First-principles data

- hydroxylated α-Al₂O₃(0001) surface with 15.3 bridging OH groups per nm², band of the symmetric Al-C stretch of CH3 bonded to Al (3 modes per cell) at the reacting site after the step O-SiMe3* + Al2Me6 → O-Al2Me5* + SiMe4 (earlier: SiMe3(NMe2) binds at O-H and loses NMe2 as HNMe2), cell area 1.4 nm²: DFT-PBEsol (remark: not checked against measurements; the product may have lower forms; less sure, as it couples to atoms that were held; rough, from few k-points) infrared band strength per cell, summed over the two in-plane axes 360 km/mol
- N_O defect near the interface between amorphous Al₂O₃ and the amorphous InGaZn₄O₇ beneath it, site with 2 Al and 1 Zn neighbors in amorphous Al₂O₃, 0.8 Å away from interface 1: DFT-HSE06 (remark: one site in one model; this method missed its lab check) 0/-1 CTL referenced to the VBM of amorphous InGaZn₄O₇ 2.23 eV, thermodynamic transition level (0/-1), energy below the conduction band minimum of amorphous InGaZn₄O₇ 0.25 eV, 0/-1 CTL referenced to the VBM of amorphous Al₂O₃ 2.12 eV, thermodynamic transition level (0/-1), energy below the conduction band minimum of amorphous Al₂O₃ 3.31 eV